First-principles data

With DFT (r2SCAN), we obtain for an O vacancy (charge +1) in amorphous InGaZnO$_4$ cooled from the melt at 270 K/ps (remark: not checked against measurements; a learned potential made the glass; such forms are almost never the stable ones; some sites may ionize in a larger cell; some sites aren't minima in HSE06; some sites ionize in HSE06) a standard deviation of the whole ESR pattern from In, Ga and H hyperfine splittings (mean over 26 sites) of 191.0 mT, a standard deviation of the whole ESR pattern from In, Ga and H hyperfine splittings (lowest of 26 sites) of 11.6 mT, a standard deviation of the whole ESR pattern from In, Ga and H hyperfine splittings (highest of 26 sites) of 524.8 mT and a scatter (1σ) of the standard deviation of the whole ESR pattern from In, Ga and H hyperfine splittings (over 26 sites) of 148.7 mT.